DFT results

Calculations on the (101) surface of VMo4Si3 (I4/mcm) (4.3 Å film) with SevenNet-l3i5 (machine-learned potential) yield a surface energy per unit area of 1.9 J m-2.
Calculations on the (010) surface of orthorhombic Zn<sub>3</sub>ZrSc (Cmcm, orthorhombic) (film thickness 12.7 Å) with r2SCAN+D3(BJ)-ATM yield a surface energy per unit area of 1.4 J m-2.